Simulation summary

Calculations on W on Ga's site in zinc-blende GaAs (F-43m) (charge +1, spin 1, about Td symmetry, nucleus: As with 1 W at 2.46 Å and 3 Ga at 2.49 Å, 2.46 Å from the atom with the most spin, mean of 4 alike) with r2SCAN on HSE06 geometries yield a quadrupole coupling eQVzz/h of ⁷⁵As of -48.0 MHz and a net spin on the atom (in its Voronoi cell) of -0.003 electrons. With r2SCAN+rVV10, we obtain for the reaction Si-O + H2 → Si-H + H-O of one molecule with one Si-O bond in Si40O70 model of amorphous SiOₓ with x = 1.75 (at a single typical bond 1.62 Å long, where the attacked silicon has 4 Si–O bonds and the leaving oxygen has 2 O–Si bonds 125° apart, ahead of the molecule's arrival) (remark: the glass is a bond-switching model) a Bader charge of the attacked Si of 3.26 e and a Bader charge of the leaving O of -1.63 e. Calculations on a Zn atom (with a share of the trapped electrons; neighbours O at 1.99, 2.13 and 2.15 Å; H at 2.20 Å; nearest metal Zn at 2.53 Å; 1.63 Å from the defect) at an O vacancy holding one H (charge -1; as H on metal; the missing O was bonded to 1 In, 1 Ga and 2 Zn; nearest metals Zn at 1.6 Å, Zn at 1.8 Å, Ga at 2.2 Å, In at 2.3 Å and Zn at 2.6 Å) in a-InGaZnO (In:Ga:Zn = 1:3:6) with HSE06 ΔSCF on r2SCAN geometries (remark: not checked against measurements; a learned potential made the glass; it may ionize in a larger cell; metals trap two of the electrons, and in HSE06 such forms are almost never as stable as charge +1; without the cell's charged background, about 0.2 eV higher per unit of positive charge) yield a core-level Zn 2p binding-energy shift (relative to its element's mean in the defect-free film) of -0.33 eV. With transition-state theory with Eckart tunneling on PBE0-D3(BJ)//ωB97X-D3(BJ), we obtain for the reaction of InF3 with PH3 to form In(PH2)F2 and HF in the gas phase (remark: the same calculation in ωB97M-V missed its lab check on rates) a log10 of the rate constant in cm³ molecule⁻¹ s⁻¹ (100 °C, high-pressure limit) of -12.7, a log10 of the rate constant in cm³ molecule⁻¹ s⁻¹ (200 °C, high-pressure limit) of -12.8, a log10 of the rate constant in cm³ molecule⁻¹ s⁻¹ (300 °C, high-pressure limit) of -12.8 and a log10 of the rate constant in cm³ molecule⁻¹ s⁻¹ (400 °C, high-pressure limit) of -12.8. With r2SCAN+rVV10, we obtain for the band of the torsion of OH bonded to Si (2 modes per cell) at the reacting site before the step O-H* + SiMe3(NMe2) → O-SiMe3* + HNMe2 on Si(111) with each topmost Si atom capped by a single OH group (1.2 nm² per periodic cell) (remark: an idealized termination; less sure, as it couples to atoms that were held) a harmonic wavenumber of the band's lowest mode of 329 cm-1 and a harmonic wavenumber of the band's highest mode of 336 cm-1. Calculations on the TS of the protolysis SiH2Cl2(g) + HBr(g) → SiHBrCl2(g) + H2(g) (on the singlet potential energy surface) with ωB97X-D3(BJ) yield a H-H distance (forming bond) of 0.92 Å and a H-H Mayer bond order (forming bond) of 0.44. With rev-vdW-DF2, we obtain for the formation of solid Mo5Si3 via 5 Mo(C6H6)2(g) + Si3H8(g) → Mo5Si3(s) + 10 C6H6(g) + 4 H2(g) (remark: this method missed its lab check, putting depositions too far uphill) an electronic reaction energy of -11.18 eV, a reaction free energy with each gas at 1 bar (200 °C) of -16.45 eV, a reaction free energy with each gas at 1 bar (300 °C) of -17.52 eV and a reaction free energy with each gas at 1 bar (400 °C) of -18.58 eV. Calculations on a Zn atom (bonded to 3 O; 3.92 Å from the defect) at an O vacancy (charge 0; the missing O was bonded to 2 In and 2 Zn; nearest metals Zn at 1.5 Å, Zn at 1.6 Å, In at 2.3 Å, In at 2.6 Å and Zn at 2.9 Å) in amorphous In-Zn-O with In:Zn = 1:2 with HSE06 on r2SCAN geometries (remark: such values missed their lab check; a learned potential made the glass) yield a quadrupole coupling C_Q of ⁶⁷Zn of 52.2 MHz. Calculations on the reaction AlH3(N(CH3)3)* → AlH3* + N(CH3)3* on Mo(110) precovered with 3.6 N(CH3)2 per nm² (slab cell with a surface area of 1.12 nm²) with optB88-vdW//rev-vdW-DF2 (remark: the same calculation in rev-vdW-DF2 missed its lab check on clean surfaces' barriers; the layer rearranges into a higher form than its reference, and a lower one may exist; no saddle, and the path may rise further) yield an energy of the proposed path's top relative to the gas-phase reactant of -0.46 eV. With r2SCAN+rVV10//rev-vdW-DF2, we obtain for H2O2(ads) → OOH(ads) + H(ads) on Rh(111) at a Cl precoverage of 6.0 nm⁻² (slab cell with a surface area of 1.01 nm²) (remark: the same calculation in rev-vdW-DF2 missed its lab check on clean surfaces' barriers; any barrier to entering the layer is left out; the slab's lower magnetic state isn't used) an energy of the transition state relative to the gas-phase reactant of -0.05 eV. Calculations on the band of the rock of CH3 bonded to N (mixed with the rock of CH3 bonded to C; the lower in wavenumber of 2 such; 6 modes per cell) at the reacting site after the step Si-H* + Hf(NEtMe)4 → Si-Hf(NEtMe)3* + HNEtMe on H-passivated Si0.5Ge0.5(100)-2×1 surface with one H atom per dimer atom (1.2 nm² per periodic cell) with r2SCAN+rVV10 (remark: not checked against measurements; one random arrangement of the alloy; the product may have lower forms) yield an infrared intensity (per cell, field normal to the surface) of 10 km/mol. With r2SCAN+rVV10, we obtain for a gain peak (mostly the O-H stretch of weakly hydrogen-bonded OH bonded to two Zn) in the infrared difference spectrum (after less before, reacting groups only, field normal to the surface, 20 cm-1 line width) of the step O-H* + O-AlCl2* → (O)2AlCl* + HCl (earlier: AlCl3 monomer binds at O-H and loses Cl as HCl) on amorphous InGaZnO4 with 6.9 OH per nm² (1.2 nm² cell) (remark: not checked against measurements; one small patch, and a learned potential made the glass; other bonds also changed, which the equation doesn't show; the product may have lower forms) an infrared intensity gained (per cell, as that of one line of the same height) of 75 km/mol.